First-principles data

| crystal | system | functional | remark | result |
|---|---|---|---|---|
| bare NiSi(010), in the setting Pnma, whose b is the shortest axis | surface Ni atom (bonded to 4 Si, and to C and Al of the adsorbate; 0.3 Å above the adsorbate-free surface's top heavy atom) beside intact adsorbed AlMe2Cl, coverage 0.89 per nm² | RPBE ΔSCF on r2SCAN+rVV10 geometries | its lab check passed, but had no case like this; the thin slab distorts; the surface is metastable, as it has a lower form; its calibration, in a metal, may not carry over; at best metastable, as a reacted form is lower | Ni 2p3/2 binding energy (referenced to the Fermi level, calibrated to one measured line) 853.08 eV |
| bare NiAl(110) surface | surface Ni atom (bonded to H, 6 Al and 4 Ni, and to Al of the adsorbate; 0.1 Å above the adsorbate-free surface's top heavy atom; one of 2 alike) beside intact adsorbed AlH3(NMe3), θ = 1.08 nm⁻² | RPBE ΔSCF on r2SCAN+rVV10 geometries | its lab check passed, but had no case like this | Ni 2p3/2 binding energy (referenced to the Fermi level, calibrated to one measured line) 853.21 eV; Ni 2p3/2 chemical shift referenced to the substrate's own Ni 2p3/2 line 0.33 eV |